When the reaction GeH3SiH3(g) + H* → SiH3* + GeH4(g) (exchange with a surface group; the molecule's Si atom gives one of its own H atoms to the leaving group, and takes the surface's) at a surface Si atom on hydrogen-terminated Si(110) surface (A_cell = 1.25 nm²) is calculated with RPBE//r2SCAN+rVV10 (remark: not checked against measurements), the adsorption energy E_ads of the reactant (negative = exothermic) is 0.14 eV, the reaction energy from separated reactants to separated products is 0.21 eV, the reaction energy from isolated reactants to adsorbed products (before desorption) is 0.28 eV and the energy of desorption of the volatile reaction product is -0.07 eV.
We ran rev-vdW-DF2 on a 4-atom W cluster on a free monolayer of MoS2, with one top S in 16 missing (unreacted with the surface) (remark: the same calculation in r2SCAN+rVV10 missed its lab check; rests on an intact structure that is metastable against reacting with the surface; the flat form isn't level) and found that its energy of the heaped or upright form less the flat-lying form is -0.54 eV.